Within r²SCAN, BaTh(PO4)2 (space group C2) is found to have a P 3p electron count per atom (filled states) of 1.0, a barycentre of the filled part of the P 3p band referenced to the valence band edge E$_v$ of -4.64 eV, an O 2p electron count per atom (filled states) of 5.0 and a barycentre of the filled part of the O 2p band referenced to the valence band edge E$_v$ of -2.34 eV. Li23Sr6 (space group Fm-3m) was studied in r²SCAN, where its mean Bader basin volume V$_{Bader}$ of Li equals 5.1 Å3 and its mean Bader basin volume V$_{Bader}$ of Sr equals 33.9 Å3.